Simulation summary

| Crystal | Space group | System | Functional | Remark | Distance from the N atom to its nearest neighbour, O (charge +5) [Å] |
|---|---|---|---|---|---|
| rutile TiO2 | P42/mnm | interstitial N | DD-RSH-CAM | this charge state isn't settled | 1.36 |